First-principles data

At the r²SCAN level, Cs2NbCrAs4 [Fddd] (spin polarisation off) shows a volume per atom of 35.5 Å³/atom.